{"compound": "SrZr3O6", "space_group": "P4/mmm", "method": "GGA-PBEsol", "density of states within about 0.2 eV of the Fermi level [states/eV per atom]": 0.539}
{"compound": "HgHfNSb", "space_group": "P3m1", "system": "on the lattice of HgTiNSb", "method": "GGA-PBE", "remark": "doubtful", "density of states within about 0.2 eV of the Fermi level [states/eV per atom]": 0.158}
{"compound": "TiMoN₂", "space_group": "R3̄m", "method": "GGA-PBE", "density of states within about 0.2 eV of the Fermi level [states/eV per atom]": 0.563, "mean Fermi velocity [10⁵ m/s]": 5.150}
{"compound": "TaNbN₂", "space_group": "P6̄m2", "system": "+2% biaxial strain in the (0001) plane", "method": "revPBE", "density of states within about 0.2 eV of the Fermi level [states/eV per atom]": 0.209, "mean Fermi velocity [10⁵ m/s]": 4.665}
{"compound": "NbTaMo₂", "space_group": "Fm3̄m", "system": "-3% biaxial strain in the (001) plane", "method": "LDA", "density of states within about 0.2 eV of the Fermi level [states/eV per atom]": 0.564}
{"compound": "Pb₃Ge₂Sn", "space_group": "P3m1", "method": "r²SCAN", "density of states within about 0.2 eV of the Fermi level [states/eV per atom]": 0.180}
{"compound": "FeVO₃", "space_group": "R3c", "method": "r²SCAN", "density of states within about 0.2 eV of the Fermi level [states/eV per atom]": 0.886, "spin polarisation near the Fermi level [%]": 11.57, "largest spin moment on one atom [μB]": 3.875}
{"compound": "Zn₄ZrP₂Bi₂", "space_group": "P4/mmm", "method": "GGA-PBE", "density of states within about 0.2 eV of the Fermi level [states/eV per atom]": 0.279}
{"compound": "Fe2CoPd", "space_group": "P4/mmm", "method": "GGA-PBE", "density of states within about 0.2 eV of the Fermi level [states/eV per atom]": 0.690, "mean Fermi velocity [10⁵ m/s]": 3.477, "spin polarisation near the Fermi level [%]": -58.29, "largest spin moment on one atom [μB]": 2.887}
{"compound": "LiZrPt2", "space_group": "Fm-3m", "method": "GGA-PBE", "density of states within about 0.2 eV of the Fermi level [states/eV per atom]": 0.475, "mean Fermi velocity [10⁵ m/s]": 7.492}
{"compound": "CuGeSb₂S₅", "space_group": "P3m1", "system": "+1% biaxial strain in the (0001) plane, other dimensions held", "method": "LDA", "density of states within about 0.2 eV of the Fermi level [states/eV per atom]": 0.452, "energy relative to the unstrained cell [meV/atom]": 1.946, "mean in-plane stress, positive in tension [GPa]": 1.492}
{"compound": "SrZrNi₄P₄", "space_group": "C2/m", "system": "at 6 GPa", "method": "GGA-PBEsol", "density of states within about 0.2 eV of the Fermi level [states/eV per atom]": 0.316}
{"compound": "ScC", "space_group": "Fm3̄m", "system": "on the lattice of NbC", "method": "GGA-PBEsol", "density of states within about 0.2 eV of the Fermi level [states/eV per atom]": 0.602, "mean Fermi velocity [10⁵ m/s]": 6.337, "shear modulus (Hill average) [GPa]": 101.5, "Young's modulus (Hill average) [GPa]": 269.4, "elastic constant C11 [GPa]": 536.9, "elastic constant C12 [GPa]": 122.8}
{"compound": "LiNiOS", "space_group": "R3m", "system": "at 4 GPa", "method": "RPBE", "density of states within about 0.2 eV of the Fermi level [states/eV per atom]": 0.633, "mean Fermi velocity [10⁵ m/s]": 2.562}
{"compound": "LaAg₃Si₂", "space_group": "P6/mmm", "method": "r²SCAN", "density of states within about 0.2 eV of the Fermi level [states/eV per atom]": 0.387}
{"compound": "WReS4", "system": "sheet, -1% uniaxial strain along a shortest lattice vector", "method": "LDA", "density of states within about 0.2 eV of the Fermi level [states/eV per atom]": 0.433, "energy relative to the unstrained cell [meV/atom]": 1.107, "uniaxial stress, positive in tension [N/m]": -1.176}